Calculated properties

compound, space group, system, method, shortest O-Si distance [Å], shortest O-Ni distance [Å], distance of O from the nearest ideal Si site [Å]
NiSi, Pnma, "interstitial O, most stable site, O next to 1 Si and 3 Ni", r²SCAN, 1.64, 1.94, 1.23